Computed values

transition-state theory on r2SCAN+rVV10 run on a-Si₃N₄ surface bearing 4.3 NH₂ groups and 4.3 NH groups per nm², reaction [C6H5O]* + Hf(NMe2)4 → NMe2* + [C6H5O]Hf(NMe2)3 (Hf(NMe2)4 = tetrakis(dimethylamido)hafnium) at a full inhibitor layer of phenol (bound by phenol → C6H5O* + H*; 1.7 per nm²), 10 Pa gas pressure, 1.16 nm² cell (remark: not checked against measurements; from a constrained structure, not a true saddle; its edge-sharing tetrahedra may be unusually reactive; one patch of a glass that a learned potential made; the slab has a lower form; with estimated vibrations) finished: log10 of net reaction events per site per second at 150 °C, disregarding competing reactions = -14.5, log10 of net reaction events per site per second at 250 °C, disregarding competing reactions = -12.7, log10 of net reaction events per site per second at 350 °C, disregarding competing reactions = -11.4
transition-state theory on rev-vdW-DF2//r2SCAN+rVV10 run on amorphous WO₃ with 4.1 OH/nm² (model of the native oxide on W), reaction O-[C5H13O2Si]* + HfCl4 → O-HfCl3* + [C5H13O2Si]Cl at a full inhibitor layer of trimethoxy(propyl)silane (bound by Si(nPr)(OMe)3 + H* → SiC5H13O2* + CH4O; 2.0 per nm²), 10 Pa gas pressure, 1.46 nm² cell (remark: not checked against measurements; from a constrained structure, not a true saddle; one patch of a glass that a learned potential made; the separated products may be too high; with estimated vibrations) finished: log10 of net reaction events per site per second at 150 °C, disregarding competing reactions = -21.9, log10 of net reaction events per site per second at 250 °C, disregarding competing reactions = -17.8, log10 of net reaction events per site per second at 350 °C, disregarding competing reactions = -15.0
rev-vdW-DF2//r2SCAN+rVV10 run on bare Mo(110), reaction MoCl5 → MoCl4* + Cl* at a full inhibitor layer of 1,3-diisopropylimidazol-2-ylidene (bound by IiPr → C9H15N2* + ½ H2; 2.0 per nm²), 1.54 nm² cell (remark: not checked against measurements; from a constrained structure, not a true saddle; the reference layer relaxed to a lower form) finished: transition-state level, with the zero of energy at the separated reactants = -1.87 eV
transition-state theory on HSE06-D3(BJ)//r2SCAN+rVV10 run on rutile SnO₂(110) bearing 4.7 on-top (terminal) OH and 4.7 bridging OH per square nanometre, reaction O-[C3H9Si]* + MoCl5 → O-MoCl4* + [C3H9Si]Cl at a full inhibitor layer of (dimethylamino)trimethylsilane (bound by SiMe3(NMe2) + H* → SiC3H9* + C2H7N; 2.3 per nm²), 10 Pa gas pressure, 1.29 nm² cell (remark: not checked against measurements; from a constrained structure, not a true saddle; sensitive to the slab's thickness; with estimated vibrations) finished: log10 of the first-order rate constant for reaction of the adsorbed species, in s⁻¹, at 400 °C = -8.8
optB88-vdW//r2SCAN+rVV10 run on amorphous Al₂O₃ bearing 7.2 fluorine atoms per square nanometer, reaction Hf(NMe2)4 → Hf(NMe2)3* + NMe2* (Hf(NMe2)4 = tetrakis(dimethylamido)hafnium) at a full inhibitor layer of aniline (bound by aniline → aniline*; 0.9 per nm²), cell footprint 1.11 nm² (remark: not checked against measurements; in the adsorbed product the ligand only bridges to the surface; one patch of a glass that a learned potential made; the slab has a lower form) finished: energy of the adsorbed products relative to the separated reactants = -2.01 eV
transition-state theory on optB88-vdW//r2SCAN+rVV10 run on a-HfO₂ (6.7 OH/nm²), reaction C2H3O2* + H2O → AcOH + OH* at a full inhibitor layer of acetic acid (bound by AcOH + OH* → C2H3O2* + H2O; 6.7 per nm²), 10 Pa gas pressure, 1.19 nm² cell (remark: r2SCAN+rVV10 missed its lab check on layers' densities and losses; one patch of a glass that a learned potential made; with estimated vibrations) finished: Arrhenius-form activation energy for release of the gaseous product from the surface at 250 °C = 0.69 eV, log10 of the rate coefficient for desorption of the gaseous product in s⁻¹ at 250 °C = 10.5
rev-vdW-DF2//r2SCAN+rVV10 run on bare Rh(111) surface, reaction MoO2Cl2 → MoOCl2* + O* at a full inhibitor layer of butanethiol (bound by BuSH → C4H9S* + ½ H2; 7.0 per nm²), less one molecule per cell,, cell footprint 0.99 nm² (remark: not checked against measurements; an unconfirmed saddle; its electronic state is in doubt; r2SCAN+rVV10's magnetism here may be an artefact; the reference layer relaxed to a lower form) finished: transition-state level, with the zero of energy at the separated reactants = 1.32 eV, activation barrier relative to the adsorbed state = 1.94 eV, change in transition-state energy on inhibition, inhibited minus uninhibited, most favourable site on each surface = 2.40 eV
optB88-vdW//r2SCAN+rVV10 run on clean (100)-oriented TiN surface, reaction [C5H4N]* + Mo(CO)6 → [C5H4N]Mo(CO)5* + CO at a full inhibitor layer of pyridine (bound by pyridine → C5H4N* + ½ H2; 4.5 per nm²), cell footprint 1.78 nm² (remark: not checked against measurements; from a constrained structure, not a true saddle) finished: transition-state level, with the zero of energy at the separated reactants = 5.01 eV
transition-state theory on optB88-vdW//r2SCAN+rVV10 run on bare Ru(0001) surface, reaction AlH3(NMe3) → AlH2(NMe3)* + H* (AlH3(NMe3) = trihydrido(trimethylamine)aluminium) at a full inhibitor layer of butanethiol (bound by BuSH → C4H9S* + ½ H2; 5.7 per nm²), 10 Pa gas pressure, 1.57 nm² cell (remark: not checked against measurements; from a constrained structure, not a true saddle; other bonds change too; the inhibitors move aside, over an unknown barrier; the top may be a constrained point on the way into the layer; with estimated vibrations) finished: Arrhenius activation energy for reaction from the adsorbed state (250 °C) = 2.51 eV, log10 of the first-order rate constant for reaction of the adsorbed species, in s⁻¹, at 250 °C = -12.1, log10(k_−1/s⁻¹) for the reverse step at 250 °C = -5.0, log10 of the reaction probability per impingement at T = 250 °C = -25.5
rev-vdW-DF2//r2SCAN+rVV10 run on bare Cu(111) surface, reaction Si(NCO)4 → Si(NCO)3* + NCO*, cell footprint 0.88 nm² (remark: r2SCAN+rVV10 missed its lab check on barriers; a higher saddle may lie on the way; an unconfirmed saddle) finished: activation barrier relative to the adsorbed state = 1.13 eV, transition-state level, with the zero of energy at the separated reactants = 0.59 eV
ωB97M-V//r2SCAN+rVV10 run on α-cristobalite SiO2(101) with 4.9 single silanols per nm², reaction Ru(PhEt)(Et-chd) → Ru(PhEt)* + Et-chd (with further changes of bonds; Ru(PhEt)(Et-chd) = (1-ethyl-1,4-cyclohexadiene)(ethylbenzene)ruthenium), 1.63 nm² cell (remark: r2SCAN+rVV10 missed its lab check on barriers; a lower path may exist; other bonds change too; the saddle covers only part of the step; the saddle may be that of another motion) finished: activation barrier relative to the adsorbed state = 1.85 eV, transition-state level, with the zero of energy at the separated reactants = 0.76 eV
transition-state theory on HSE06-D3(BJ)//r2SCAN+rVV10 run on amorphous TiO2 with 4.1 OH per nm², carrying the product of Ru(acac)2(CO)2 → Ru(acac)2(CO)* + CO, H2 adsorbed, 10 Pa gas pressure, 1.46 nm² cell (remark: not checked against measurements; one patch of a glass that a learned potential made) finished: common logarithm of the fraction of sites occupied by the intact molecule at equilibrium at 250 °C, disregarding reactions = -8.0